ordered NbSe<sub>1.5</sub>Te<sub>0.5</sub> (space group P-6m2) / r2SCAN+rVV10 (remark: without LO-TO splitting) / maximum zone-center phonon frequency (no LO-TO splitting): 290 cm-1
Ti-V-Cu compound Ti<sub>2</sub>V<sub>3</sub>Cu (space group R-3m) / HSE (remark: without LO-TO splitting) / maximum zone-center phonon frequency (no LO-TO splitting): 345 cm-1
lithium lead telluride Li<sub>2</sub>PbTe<sub>3</sub> (space group Imm2) / GGA-PBEsol (remark: without LO-TO splitting) / maximum zone-center phonon frequency (no LO-TO splitting): 353 cm-1
Sc-Ti-Rh compound ScTiRh (space group P4/nmm) / PET-OMAD-S (machine-learned potential) (remark: without LO-TO splitting) / maximum zone-center phonon frequency (no LO-TO splitting): 299 cm-1
Pt-Ni compound Pt<sub>7</sub>Ni (space group Fm-3m), +2% biaxial strain in the (001) plane, other dimensions held / GGA-PBEsol (remark: without LO-TO splitting) / maximum zone-center phonon frequency (no LO-TO splitting): 193 cm-1
calcium silver antimonide CaAgSb (space group F-43m) / PET-OMat-S (machine-learned potential) (remark: without LO-TO splitting) / maximum zone-center phonon frequency (no LO-TO splitting): 171 cm-1
COZr<sub>2</sub> (space group R-3m) / SevenNet-0 (machine-learned potential) (remark: without LO-TO splitting) / maximum zone-center phonon frequency (no LO-TO splitting): 451 cm-1
ordered Ga<sub>0.75</sub>Al<sub>0.25</sub>P<sub>0.5</sub>Sb<sub>0.5</sub> (space group Cmm2) / BLYP (remark: without LO-TO splitting) / maximum zone-center phonon frequency (no LO-TO splitting): 344 cm-1